DFT results

We ran DFT-PBEsol on NaCl-type SnSb ((001) biaxial strain, ε = +1%) and found that its average DOS within approximately ±0.2 eV of the Fermi level is 0.470 states/eV per atom, its mean magnitude of the group velocity on the Fermi surface is 13.03 10⁵ m/s, its E_strained − E_unstrained is 2.234 meV per atom and its half-trace of the in-plane stress tensor (compression negative) is 1.540 GPa.
When PbSi2Ge3 (I-4m2) is calculated with DFT-PBEsol (remark: doubtful), the average DOS within approximately ±0.2 eV of the Fermi level is 0.089 states/eV per atom.
We ran DFT-PBEsol on Mn2Cu3 (C2/m) ((001) biaxial strain, ε = +1%) and found that its average DOS within approximately ±0.2 eV of the Fermi level is 0.731 states/eV per atom, its spin polarisation in the vicinity of the Fermi level is -28.62 %, its highest spin magnetic moment among all atomic sites is 3.067 μ_B, its E_strained − E_unstrained is 0.987 meV per atom and its half-trace of the in-plane stress tensor (compression negative) is 1.411 GPa.
When Li6CSe (P-6m2) (at 6 GPa) is calculated with PBE+D3(BJ), the average DOS within approximately ±0.2 eV of the Fermi level is 0.100 states/eV per atom.
When Ba (Fm-3m) is calculated with DFT-PBE, the average DOS within approximately ±0.2 eV of the Fermi level is 1.245 states/eV per atom, the elastic stiffness constant C11 is 8.14 GPa, the elastic stiffness constant C12 is 17.13 GPa and the elastic stiffness constant C44 is 12.04 GPa.
We ran DFT-PBE on Ga2InAsSb2 (I-4m2) (remark: doubtful: the k-mesh, or the interpolation on it, may be too coarse) and found that its average DOS within approximately ±0.2 eV of the Fermi level is 0.379 states/eV per atom.
We ran DFT-PBEsol on rock-salt HfC (Fm-3m) and found that its average DOS within approximately ±0.2 eV of the Fermi level is 0.143 states/eV per atom.
When B2 RuAl (Pm-3m) (+0.8% [001] uniaxial strain) is calculated with DFT-PBE, the average DOS within approximately ±0.2 eV of the Fermi level is 0.810 states/eV per atom, the mean magnitude of the group velocity on the Fermi surface is 5.469 10⁵ m/s, the E_strained − E_unstrained is 0.619 meV per atom and the uniaxial normal stress (compression negative) is 1.794 GPa.
When Mo2Co (Fm-3m) (at 4 GPa) is calculated with rev-vdW-DF2, the average DOS within approximately ±0.2 eV of the Fermi level is 1.284 states/eV per atom.
When La2MnFeO6 (R-3) (uniaxial ε_[0001] = +2%, ε⊥ = 0) is calculated with DFT (LDA) (remark: not the ground state), the average DOS within approximately ±0.2 eV of the Fermi level is 0.280 states/eV per atom, the spin polarisation in the vicinity of the Fermi level is -100 % and the highest spin magnetic moment among all atomic sites is 3.799 μ_B.
When Hf3Ni (P63/mmc) (at 5 GPa) is calculated with DFT-PBE, the average DOS within approximately ±0.2 eV of the Fermi level is 1.053 states/eV per atom.
When SrHg2PAs (P4mm) is calculated with DFT-r2SCAN (remark: doubtful), the average DOS within approximately ±0.2 eV of the Fermi level is 0.073 states/eV per atom.
We ran DFT-r2SCAN on TiCoNi2Al2 (Amm2) and found that its average DOS within approximately ±0.2 eV of the Fermi level is 0.627 states/eV per atom.
When TiIn (Pm-3m) is calculated with DFT-PBE (remark: doubtful), the average DOS within approximately ±0.2 eV of the Fermi level is 1.331 states/eV per atom and the highest spin magnetic moment among all atomic sites is 0.316 μ_B.
When TiVO4 (I-4m2) (I-4m2 starting geometry) is calculated with WC, the average DOS within approximately ±0.2 eV of the Fermi level is 0.546 states/eV per atom, the spin polarisation in the vicinity of the Fermi level is 93.55 % and the highest spin magnetic moment among all atomic sites is 0.943 μ_B.
When NiCu (P-6m2) ((0001) biaxial strain, ε = -1%) is calculated with DFT-PBE (remark: doubtful), the average DOS within approximately ±0.2 eV of the Fermi level is 1.217 states/eV per atom.
We ran DFT-PBEsol on Ba2MnVO6 (Pmm2) ((001) biaxial strain, ε = -1.5%) and found that its average DOS within approximately ±0.2 eV of the Fermi level is 0.228 states/eV per atom, its spin polarisation in the vicinity of the Fermi level is -11.19 %, its highest spin magnetic moment among all atomic sites is 2.696 μ_B and its half-trace of the in-plane stress tensor (compression negative) is -4.374 GPa.
We ran rSCAN on ScAu2 (P6/mmm) (at 3 GPa) and found that its average DOS within approximately ±0.2 eV of the Fermi level is 0.705 states/eV per atom and its mean magnitude of the group velocity on the Fermi surface is 4.493 10⁵ m/s.
When HfZrN2 (P4/mmm) (+1.6% biaxial strain in the (001) plane) is calculated with WC, the average DOS within approximately ±0.2 eV of the Fermi level is 0.316 states/eV per atom and the mean magnitude of the group velocity on the Fermi surface is 9.946 10⁵ m/s.
When NbW2Mo (Imm2) is calculated with DFT-r2SCAN, the average DOS within approximately ±0.2 eV of the Fermi level is 0.403 states/eV per atom.
We ran DFT-r2SCAN on CoCu (P-6m2) and found that its average DOS within approximately ±0.2 eV of the Fermi level is 0.534 states/eV per atom, its mean magnitude of the group velocity on the Fermi surface is 5.256 10⁵ m/s, its spin polarisation in the vicinity of the Fermi level is -46.50 % and its highest spin magnetic moment among all atomic sites is 1.867 μ_B.
When TaNb2N3 (Cm) (uniaxial ε_[010] = +1.5%, ε⊥ = 0) is calculated with DFT-PBE, the average DOS within approximately ±0.2 eV of the Fermi level is 0.084 states/eV per atom.
When LaVZn2 (P4/mmm) is calculated with RPBE (remark: not the ground state; doubtful), the average DOS within approximately ±0.2 eV of the Fermi level is 0.932 states/eV per atom.
When CdSnSb2 (P3m1) (at 3 GPa) is calculated with DFT-r2SCAN, the average DOS within approximately ±0.2 eV of the Fermi level is 0.204 states/eV per atom and the mean magnitude of the group velocity on the Fermi surface is 3.397 10⁵ m/s.
When Mo4Ge3Sn (R3m) is calculated with SCAN, the average DOS within approximately ±0.2 eV of the Fermi level is 0.662 states/eV per atom.
When Nb3Al5 (Pmmm) is calculated with DFT-PBEsol, the average DOS within approximately ±0.2 eV of the Fermi level is 0.552 states/eV per atom, the G_VRH is 73.89 GPa, the polycrystalline Young's modulus (Hill) is 188.8 GPa, the VRH Poisson's ratio is 0.277, the polycrystalline longitudinal sound velocity is 6.693 km s⁻¹ and the vt (polycrystal) is 3.715 km s⁻¹.
We ran rSCAN on NaZnSb (P4/nmm) (remark: doubtful) and found that its average DOS within approximately ±0.2 eV of the Fermi level is 0.070 states/eV per atom.
When Sn5Ge3 (Cm) (Cm chemical order, 38% hetero-pairs) is calculated with DFT-r2SCAN, the average DOS within approximately ±0.2 eV of the Fermi level is 0.092 states/eV per atom and the total energy minus that of the Cm configuration in which 75% of pairs are unlike is 37.28 meV per atom.
We ran DFT-PBE on SnCuPF (P4/mmm) and found that its average DOS within approximately ±0.2 eV of the Fermi level is 0.151 states/eV per atom and its mean magnitude of the group velocity on the Fermi surface is 11.65 10⁵ m/s.
When Sn3As2 (Pn-3m) (at 1.5 GPa) is calculated with WC (remark: doubtful: the k-mesh, or the interpolation on it, may be too coarse), the average DOS within approximately ±0.2 eV of the Fermi level is 0.282 states/eV per atom.
We ran DFT-PBEsol on Y3TiO6 (P-62m) ((0001) biaxial strain, ε = +2.25%) and found that its average DOS within approximately ±0.2 eV of the Fermi level is 0.443 states/eV per atom, its spin polarisation in the vicinity of the Fermi level is 69.48 %, its highest spin magnetic moment among all atomic sites is 0.491 μ_B, its E_strained − E_unstrained is 7.047 meV per atom and its half-trace of the in-plane stress tensor (compression negative) is 3.067 GPa.
We ran PW91 on WMo (P2/m) (+3% biaxial strain in the (001) plane) and found that its average DOS within approximately ±0.2 eV of the Fermi level is 0.562 states/eV per atom.